First-principles data

[rev-vdW-DF2 on r²SCAN+rVV10 geometries] B/P co-doped amorphous silica (3 B and 2 P per 14 Si, Si28B6P4O75 supercell), reaction B-O + H2 → B-H + H-O of one molecule with one B-O bond, at the bond giving the lowest saddle point located (remark: barely checked against measurements; the glass is a bond-switching model; probably about 0.2 eV too low, to judge by coupled cluster on molecules; the attacked bond doesn't fully break): barrier height from the molecule's lowest-energy configuration adjacent to the bond = 0.67 eV
[r²SCAN] antipolar Pbca-ZrO2 with 6.25% of the host cations replaced by aluminum and 1.56% of the oxygen sites left vacant to compensate, epitaxial constraint: polar phase (111), biaxial strain +1%, orientation of lowest energy for this phase, 1 SQS, Zr30Al2O63 (remark: not checked against measurements): shortest edge length of the pseudo-cubic unit cell = 5.080 Å, intermediate axis length of the pseudocubic unit cell = 5.106 Å, max(a_pc, b_pc, c_pc) = 5.271 Å
[RPBE] bcc Fe, substitutional Cu impurity (remark: this method missed its lab check): isotropic elastic dipole (positive for lattice expansion) = 3.7 eV
[r²SCAN ΔSCF] amorphous In-Ga-Zn oxide (In:Ga:Zn = 5:1:6), Zn atom (with a share of the trapped electrons; neighbours O at 1.97, 1.97 and 2.00 Å; nearest metal In at 2.56 Å; 2.48 Å from the defect) at an O vacancy holding one H (charge -1; as H on metal; the missing O was bonded to 2 In and 2 Zn; nearest metals Zn at 1.9 Å, In at 2.1 Å, In at 2.1 Å, Zn at 2.5 Å and In at 3.2 Å) (remark: not checked against measurements; a learned potential made the glass; it may ionize in a larger cell; metals trap two of the electrons, and in HSE06 such forms are almost never as stable as charge +1; without the cell's charged background, about 0.2 eV higher per unit of positive charge): Zn 2p XPS binding energy shift vs. the mean over Zn atoms in the defect-free film = 0.00 eV